Calculated properties

When K<sub>2</sub>Zr<sub>2</sub>CBi<sub>2</sub> [I4/mmm, #139] is calculated with r²SCAN, the net spin moment is 0.00 μB/atom.

When ZrV<sub>2</sub>H<sub>3</sub> [P4/nmm, #129] is calculated with r²SCAN (remark: the magnetic order is undecided), the net spin moment is 0.12 μB/atom.